DFT results

[PBEsol] orthorhombic Bi2Ti(100) slab [#70], slab thickness = 4.3 Å: surface energy = 0.89 J m⁻²
[r2SCAN] Ag2HgSnSe4 [Pmn21], Sb substituting for Ag, 1 in 8 (remark: doubtful): substitutional energy = 1.21 eV